First-principles data

| compound | space group | case | functional | remark | result |
|---|---|---|---|---|---|
| Ta2AlC | P63/mmc | interstitial F, under 1 bar of F2, if no compound forms | r2SCAN | not checked against measurements; beyond the dilute limit, so only a formal value | log10 of the equilibrium concentration of dissolved F in atoms per host atom at 100 °C 27.4; log10 of the equilibrium concentration of dissolved F in atoms per host atom at 400 °C 13.2; log10 of the equilibrium concentration of dissolved F in atoms per host atom at 800 °C 6.7 |
| alpha-quartz SiO2 | P3221 | complex formed by O-site S and Si-site As, charge 0, spin 1/2, about C1 symmetry, nucleus: O with 2 Si at 1.62 Å, 2.94 Å from the atom with the most spin | HSE06 | - | isotropic hyperfine interaction with the oxygen-17 nucleus -6.00 MHz; anisotropic part b of the ¹⁷O hyperfine interaction (A∥ = a_iso + 2b) -1.57 MHz; quadrupolar coupling constant χ of oxygen-17 -5.65 MHz; η 0.19; Voronoi atomic spin population ρ 0.013 electrons; local s-channel spin population (PAW-sphere projection) 0.001 electrons |
| substitutional hydrogen on an oxygen site, H_O, in amorphous gallium tin zinc oxide (Ga:Sn:Zn = 1:2:4) | - | Sn–H–Zn bridge in charge state 0, Sn–H 1.82 Å, H–Zn 1.92 Å, min. H···O separation 2.68 Å | r2SCAN | a learned potential made the glass | QB(H) -0.45 e |
| Al_2 on β-Si3N4(10-10) (4.5 NH2 nm⁻² and 4.5 NH nm⁻²) | - | no chemical reaction with the support | rev-vdW-DF2 | the same calculation in r2SCAN+rVV10 missed its lab check; may include a change of the surface itself; an atom lies within the surface | energy of the heaped or upright form relative to the flat-lying form 0.21 eV |
| a free-standing (001) film of 6 cation layers cut from tetragonal (P42/nmc) ZrO2 | - | indexed on a 3.6 × 3.6 × 5.2 Å cell, with 2 HF taken up on each face per 26 Å² cell | one-shot HSE06 on r2SCAN+rVV10 orbitals and geometries | not checked against measurements; the bare film is only metastable; it may have no barrier to the lower form; only metastable | ΔE per adsorbed HF with respect to the clean film (negative when adsorption is favored) -1.391 eV |
| HfN | Fm-3m | unsupported (100) film with a thickness of 2.93 nm, made, 13-atomic-layer film with current flowing along [001] at 300 K | PBEsol + non-self-consistent spin-orbit coupling on rescaled r2SCAN geometries | not checked against measurements | Sharvin conductance per unit width 35.1 G₀/nm; ballistic conductance per unit area 0.932 ×10¹⁵ S/m²; ballistic conductance per unit area normalised by its bulk value 0.889; conductivity relative to bulk at the same constant relaxation time 0.799 |
| interstitial Cl in a stack of amorphous HfO2 between TiN(001) electrodes | - | 2.3 Å from the electrode's outer plane at interface 1, 8.6×10¹³ per cm² | PBEsol | one site in one model; the defect moves or rebonds away from this site; includes a wider rearrangement of the stack; not checked against measurements | defect formation energy for electrons exchanged with the electrode Fermi level, with respect to Cl2 molecules -0.77 eV |
| hydroxylated monoclinic HfO2(001), with 7.6 bridging OH per nm², then modified (OH replaced by Br: 3.8 per nm²) | - | recoil ejection of HfBr from the surface, kick along the outward normal to the group HfBr as a whole with ligands that it shared with its neighbours, which has 5 Hf-O and 1 Br-Hf bonds to the surface and whose Hf lies 2.60 Å below the highest atom, 1.06 nm² cell at 0 K | PBEsol on r2SCAN geometries | not checked against measurements | frozen-geometry removal energy E_rem of neutral HfBr 21.05 eV |
| Si-O bond-breaking step in wet etching of SiO2 (modeled by the Si(OSiH3)(OH)2-OSiH3 cluster) by liquid water | - | associative mechanism, in pure water, 6 extra water molecules treated explicitly | ωB97M-V/C-PCM//B3LYP-D4 | this method missed its lab check | largest free energy barrier at 25 °C measured from the reactants or any preceding minimum 81.6 kJ/mol; log10(k_Eyring/s⁻¹) per bond at 25 °C in pure water -1.5 |
| wurtzite AlN | P63mc | Al-site Mn, charge -1, spin 5/2, about C3v symmetry, nucleus: N with 3 Al at 1.84 to 1.85 Å and 1 Mn at 2.06 Å, 2.06 Å from the atom with the most spin, mean of 3 alike | r2SCAN on HSE06 geometries | - | ¹⁴N nuclear quadrupole coupling constant 0.12 MHz; Voronoi atomic spin population ρ 0.084 electrons |
| clean Cu2O(111) | - | C atom (bonded to H, 2 C and Ru; one of 6 alike) of intact adsorbed Ru(EtCp)2, 0.81 nm⁻² coverage | r2SCAN ΔSCF on r2SCAN+rVV10 geometries | not checked against measurements; another termination may be more stable; the surface is metastable, as it has a lower form | core-level C 1s binding-energy shift (relative to C bonded to H, 2 C and Ru in gaseous Ru(EtCp)2, a mean over 6 such atoms) 0.18 eV; initial-state part of the C 1s shift (relative to C bonded to H, 2 C and Ru in gaseous Ru(EtCp)2, a mean over 6 such atoms) 1.41 eV; final-state (screening) part of the C 1s shift (relative to C bonded to H, 2 C and Ru in gaseous Ru(EtCp)2, a mean over 6 such atoms) -1.23 eV |
| amorphous In-Ga-Zn oxide (In:Ga:Zn = 1:3:2) | - | O atom (of those within 4 Å) whose 1s level changes most at an O vacancy holding one H (charge +1) | r2SCAN | such values missed their lab check; a learned potential made the glass; some sites include a lasting rearrangement of the glass | absolute value of C_Q(¹⁷O), averaged over the 3 sites with 1 In + 2 Ga coordination 5.11 MHz; magnitude of the ¹⁷O quadrupole coupling constant C_Q (e²qQ/h), mean of 3 sites bonded to 1 In, 2 Ga and 1 Zn 3.15 MHz |
| gas-phase proton-transfer reaction SiCl(CH3)2(NH2) + NH3 → SiCl(CH3)(NH2)2 + CH4 | - | - | transition-state theory with Eckart tunneling on ωB97M-V//ωB97X-D3(BJ) | this method missed its lab check on rates | log₁₀ reaction probability per collision (100 °C, high-pressure limit) -28.4; log₁₀ reaction probability per collision (200 °C, high-pressure limit) -23.6; log₁₀ reaction probability per collision (300 °C, high-pressure limit) -20.4; log₁₀ reaction probability per collision (400 °C, high-pressure limit) -18.0 |
| cleavage of the Si–N bond of the silicon nitride cluster model Si(OH)3-NH2 by H3PO4 in aqueous solution | - | 6 extra explicit H2O, [etchant] = 1 M, associative pathway | LC-ωPBE-D3(BJ)/SMD//B3LYP-D4 | this method missed its lab check; the vibrations don't confirm a saddle | Gibbs energy of activation Δ‡G for TS1 measured from the isolated reactants (formation of the Si-O bond, 25 °C) 0.1 kJ/mol |
| initially uncovered monoclinic-phase WO3 (001) facet following adsorption of 0.9 HBr per square nanometre | - | reaction HBr(g) → HBr(surface, split or whole), 1.08 nm^2 surface supercell | RPBE//r2SCAN+rVV10 | not checked against measurements | mean energy of reaction for building up this coverage from zero 0.20 eV |
| 4H-SiC | - | complex formed by Si-site Ge and C-site B, 4H polytype, charge -1, on the C site with 4 Si at 1.89 Å and the Si site with 4 C at 1.89 to 1.90 Å, atom: B with 3 Si at 1.90 Å and 1 Ge at 1.95 Å, part of the defect | PBEsol ΔSCF on r2SCAN geometries | such values missed their lab check, which had only other elements | B 1s binding energy minus that of boron substituting for silicon in charge state -1 -3.50 eV |